DFT results

The complex formed by a nitrogen vacancy and boron replacing aluminum in wurtzite aluminum nitride [P6₃mc] (charge +2, spin 1/2, about Cs symmetry, nucleus: Al with 4 N at 1.88 to 1.91 Å, 3.0 Å from the atom with the most spin, mean of 2 alike) was studied in r2SCAN on HSE06 geometries (remark: the isotropic part lacks core polarization), where its isotropic hyperfine parameter a for ²⁷Al equals 12.3 MHz and its ²⁷Al dipolar hyperfine coupling b (A∥ = a_iso + 2b) equals 0.93 MHz.

Calcium replacing aluminum in α-aluminum oxide [R3̄c] (charge 0, spin 1/2, about C1 symmetry, nucleus: Al with 6 O at 1.80 to 2.15 Å, 1.86 Å from the atom with the most spin) was studied in r2SCAN on HSE06 geometries (remark: the isotropic part lacks core polarization), where its isotropic hyperfine parameter a for ²⁷Al equals -18.6 MHz and its ²⁷Al dipolar hyperfine coupling b (A∥ = a_iso + 2b) equals 0.35 MHz.